Benchmark for Y4Ir7Ge6 (Im-3m)

Lattice constant a. Calculations give 8.36 Å with r2SCAN. Measurements give 8.324 Å (U4Re7Si6 type).